Task: estimate the r²SCAN with HSE06 band edges result for a Pd3Hf gate on amorphous Al2O3 (remark: a learned potential made the glass; doubtful).
Answer: p-type Schottky barrier height 3.98 eV

Q: What does r²SCAN with hybrid band edges give for amorphous B2Si2O7 on GaN (remark: a learned potential made the glass)?
A: The ΔEv (semiconductor relative to the insulator) is 3.14 eV.